Computed values

We ran transition-state theory on PBEsol with r2SCAN+rVV10's prefactor on a single W adatom on Cu(100) with 0.25 ML Ni substituted into the top layer (remark: not checked against measurements; probably depends on the cell's size; functionals disagree on its spin; the added element's arrangement is assumed; the prefactor is assumed, and may be tenfold off) and found that its rate per path of exchange with a surface atom (25 °C) is 85000 s⁻¹, its rate per path of exchange with a surface atom (100 °C) is 2.9e+06 s⁻¹, its rate per path of exchange with a surface atom (250 °C) is 1.7e+08 s⁻¹ and its rate per path of exchange with a surface atom (400 °C) is 1.6e+09 s⁻¹.
We ran harmonic transition-state theory on r2SCAN+rVV10//rev-vdW-DF2 on CH$_{3}$CH$_{2}$OH(ads) → CH$_{3}$CHOH(ads) + H(ads) on Mo(110) at a Cl precoverage of 8.9 nm⁻² (A = 1.12 nm²) (remark: the same calculation in rev-vdW-DF2 missed its lab check on clean surfaces' barriers; the layer rearranges into a higher form than its reference, and a lower one may exist; an adsorbed state may be short-lived; only an estimate, as no saddle converged) and found that its log10 of the backward rate constant in s⁻¹ (300 °C, per site at unit coverages) is 11.9.
We ran r2SCAN with HSE06 band edges on Au on Pb's site in PbZrO3 (Pbam) (on the 4h site with 8 O neighbours at a mean 2.73 Å) (remark: spin-orbit coupling matters here, and is left out; less sure for a partly filled d or f shell; the host's gap is unsure; this method missed its lab check) and found that its transition level above valence band (+3/+1) is 0.49 eV, its transition level below conduction band (+3/+1) is 3.36 eV, its transition level above valence band (+1/-1) is 1.29 eV, its transition level below conduction band (+1/-1) is 2.56 eV, its transition level above valence band (-1/-3) is 2.60 eV and its transition level below conduction band (-1/-3) is 1.26 eV.
When a Zn atom (bonded to 4 O; 3.77 Å from the defect) at an O vacancy with one H 2.6 Å away (charge +1; as H on metal; the missing O was bonded to 1 In and 3 Zn; the metals nearest to the vacant site are Zn at 2.4 Å, Zn at 2.6 Å, Zn at 2.7 Å, In at 2.9 Å and Zn at 3.1 Å) in a-InZnO (In:Zn = 1:5) is calculated with LAK on r2SCAN geometries (remark: such values missed their lab check; a learned potential made the glass; includes a lasting rearrangement of the glass; the sign means little, as η is near 1), the quadrupole coupling C_Q of ⁶⁷Zn is -16.7 MHz.